DFT results

- Ga4Sb3Bi (space group Cm, No. 8), Cm ordering, 46% unlike pairs: vdW-DF2 formation energy -0.12 eV per atom